P(OMe)3 adsorbed on α-cristobalite SiO2(101) with 4.9 single silanols per nm² (coverage 0.61 per nm², intact) was studied in r2SCAN+rVV10, where its deformation energy of the surface equals 0.21 eV, its deformation energy of the adsorbate equals 0.10 eV, its interaction energy of the deformed adsorbate and surface equals -1.13 eV and its nonlocal dispersion term of the adsorption energy equals -0.30 eV.